Computed values

- tetragonal Ga₂Mg₅Bi [I4/mmm], +0.8% biaxial strain parallel to (001): r2SCAN+rVV10 density of electronic states g(E) within roughly 0.2 eV on either side of the Fermi level 0.373 states/eV per atom
- Co6BSiGe [P-6], spins ferromagnetic: WC magnetization M 0.5 μ_B/atom
- BaPdRhGe2 [F222]: GGA-PBEsol cell volume per atom 21 Å³ per atom
- L12 Pd₃Sn, -1.5% biaxial strain parallel to (111): GGA-PBEsol spectral reflectance at 589 nm 67.79 %, index of refraction n for 589 nm light 3.471, extinction coefficient at 589 nm 4.808, index of refraction n for 193 nm light 1.558, extinction coefficient at 193 nm 1.793